r2SCAN+rVV10 gives neutral interstitial He in trigonal Cr3N in P312, trigonal (simulation box of 24 atoms) a density of states within about 0.4 eV of the Fermi level of 0.790 states/eV per atom. BEEF-vdW predicts that substitutional Zr on the Hf site (15-fold site) in hexagonal Hf5Si3 in P6_3/mcm, hexagonal (10% Zr doping) has a density of states within about 0.4 eV of the Fermi level of 0.513 states/eV per atom.